Calculated properties

Q: What does HSE give for the O_C–Sc_Si center in 4H-carborundum (lowest-energy configuration for each charge state) (remark: a charge isn't stable at this strain; not checked against measurements)?
A: The ε(+1/0) − E_VBM at -2% biaxial (001) strain is 2.510 eV.

Q: What does HSE give for the Mn_Ga–Sn_Ga center in wurtzite gallium mononitride (lowest-energy configuration for each charge state) (remark: a doubtful electronic state; it may have changed its form; not checked against measurements)?
A: The ε(+1/0) − E_VBM at -2% biaxial (001) strain is 1.287 eV.

Task: estimate the HSE result for Au_Si in quartz (silicon(IV) oxide) (P3221) (lowest-energy configuration for each charge state) (remark: the supercell may bias an open shell's anisotropy; depends on the cell's size; it may have changed its form; not checked against measurements).
Answer: ε(0/-1) − E_VBM at -2% biaxial (001) strain 2.217 eV

Q: What does HSE give for the C_O–La_Hf center in monoclinic hafnium(IV) oxide (P21/c) (lowest-energy configuration for each charge state) (remark: the supercell may bias an open shell's anisotropy; its two charges lie on unlike sites or axes; it may have changed its form; not checked against measurements)?
A: The ε(-1/-2) − E_VBM at -2% biaxial (001) strain is 4.014 eV.